DFT results

1. trigonal Co₅Cu in P3̄m1, trigonal, ε_biax = +1.6% in the (0001) plane: MACE-MPA-0 (machine-learned potential) E_strain 6.870 meV atom⁻¹, mean biaxial stress (tension positive) 5.952 GPa
2. cubic C₄TaTi₃ in P4̄3m, cubic: LDA density of states within about 0.2 eV of the Fermi energy 0.374 states/eV per atom
3. orthorhombic Fe₂NiPt in Cmmm, orthorhombic, -3% [001] uniaxial strain: PBEsol density of states within about 0.2 eV of the Fermi energy 0.633 states/eV per atom, mean carrier speed at the Fermi energy 4.362 10⁵ m/s, degree of spin polarisation around E_F -44.88 %, highest spin magnetic moment among all atomic sites 2.773 μB
4. tetragonal Pb₄Se₅Sn in I4/mmm, tetragonal, -0.8% [001] uniaxial strain: PET-OMAD-S (machine-learned potential) E_strain 0.729 meV atom⁻¹, uniaxial normal stress (compression negative) -1.048 GPa